Simulation summary

A sheet of ZrSnSe4 was studied in DFT-PBEsol, where its average nearest-neighbor distance equals 2.681 Å, its distance between the outermost atomic planes equals 3.195 Å, its a equals 3.718 Å, its b lattice parameter equals 6.664 Å and its avg. NN distance at the Zr site (6 neighbors) equals 2.686 Å.
Within DFT-PBEsol, a freestanding sheet of WTe<sub>2</sub> is found to have an average nearest-neighbor distance of 2.713 Å, a distance between the outermost atomic planes of 3.626 Å, an a of 3.496 Å and an avg. NN distance at the Te site (3 neighbors) of 2.713 Å.
Fe7Ni (space group P-6m2) (-3% uniaxial strain along [0001], other dimensions held) was studied in DFT-PBEsol, where its average nearest-neighbor distance equals 2.335 Å, its shortest Fe nearest-neighbour distance equals 2.316 Å and its maximum distance from Fe to its first-shell neighbors equals 2.432 Å.
A sheet of NbSe2 (+0.75% biaxial strain in its plane) was studied in DFT (LDA), where its average nearest-neighbor distance equals 2.580 Å, its distance between the outermost atomic planes equals 3.314 Å, its shortest Se nearest-neighbour distance equals 2.580 Å and its maximum distance from Se to its first-shell neighbors equals 2.580 Å.
Within DFT-PBEsol, Nb<sub>3</sub>AsP<sub>2</sub> (space group No. 8) ((001) in-plane biaxial strain of +4.5%, no out-of-plane cell relaxation) is found to have an average nearest-neighbor distance of 2.592 Å, a shortest As nearest-neighbour distance of 2.660 Å and a maximum distance from As to its first-shell neighbors of 2.692 Å.
A freestanding sheet of MoSeTe was studied in DFT-PBEsol, where its average nearest-neighbor distance equals 2.583 Å, its distance between the outermost atomic planes equals 3.469 Å, its a equals 3.375 Å and its avg. NN distance at the Mo site (6 neighbors) equals 2.610 Å.
LiNbO3-type InFeO<sub>3</sub> ((11-20) in-plane biaxial strain of +2%, no out-of-plane cell relaxation) was studied in DFT-r2SCAN (remark: not the ground state), where its average nearest-neighbor distance equals 1.986 Å, its shortest O nearest-neighbour distance equals 1.941 Å and its maximum distance from O to its first-shell neighbors equals 2.289 Å.
A freestanding sheet of Sn<sub>3</sub>GeSe<sub>4</sub> was studied in DFT-PBE, where its average nearest-neighbor distance equals 2.764 Å, its distance between the outermost atomic planes equals 2.490 Å, its a equals 7.226 Å and its avg. NN distance at the Se site (4 neighbors) equals 2.820 Å.
Within PBE+D3(BJ), Al<sub>4</sub>SeS<sub>3</sub> (space group No. 156) (in the unit cell of Ga<sub>4</sub>SeS<sub>3</sub>) is found to have an average nearest-neighbor distance of 2.355 Å and an avg. NN distance at the Al site (4 neighbors) of 2.407 Å.
Ca2Cu6P5 (space group I4/mmm) (+2% biaxial strain in the (001) plane, other dimensions held) was studied in DFT-PBE, where its average nearest-neighbor distance equals 2.478 Å, its shortest Ca nearest-neighbour distance equals 3.087 Å and its maximum distance from Ca to its first-shell neighbors equals 3.229 Å.
Pb<sub>2</sub>SbVO<sub>6</sub> (space group No. 38) (in the unit cell of Pb<sub>2</sub>SbTaO<sub>6</sub>) was studied in DFT-PBEsol, where its average nearest-neighbor distance equals 1.990 Å and its avg. NN distance at the V site (4 neighbors) equals 1.763 Å.
Within DFT-PBEsol, a freestanding sheet of HfNbSe<sub>3</sub>Te is found to have an average nearest-neighbor distance of 2.638 Å, a distance between the outermost atomic planes of 3.490 Å, an a of 3.580 Å, a b lattice parameter of 6.246 Å and an avg. NN distance at the Nb site (6 neighbors) of 2.667 Å.
Within DFT-PBEsol, ZrTa<sub>6</sub>C<sub>7</sub> (space group No. 166) (uniaxial strain ∥ [0001]: +2%, transverse dimensions constant) is found to have an average nearest-neighbor distance of 2.240 Å, a shortest C nearest-neighbour distance of 2.224 Å and a maximum distance from C to its first-shell neighbors of 2.323 Å.
Within DFT-PBEsol, LiHS (space group No. 26) (uniaxial strain ∥ [010]: -3%, transverse dimensions constant) is found to have an average nearest-neighbor distance of 1.715 Å, a shortest H nearest-neighbour distance of 1.358 Å and a maximum distance from H to its first-shell neighbors of 1.359 Å.
TiMoCSi (space group No. 160) ([11-20], [1-100] shear strain component = +3.6%) was studied in DFT-r2SCAN, where its average nearest-neighbor distance equals 2.231 Å, its shortest Ti nearest-neighbour distance equals 2.090 Å and its maximum distance from Ti to its first-shell neighbors equals 2.107 Å.
In<sub>5</sub>NAs<sub>4</sub> (space group No. 160) ([0001], [1-100] shear strain component = +2.25%) was studied in DFT-r2SCAN, where its average nearest-neighbor distance equals 2.494 Å, its shortest In nearest-neighbour distance equals 2.164 Å and its maximum distance from In to its first-shell neighbors equals 2.643 Å.